[r2SCAN meta-GGA] Cd2MnNiS4 (P3m1), 1 + 1 superlattice: net magnetization = 0.85 μ_B/atom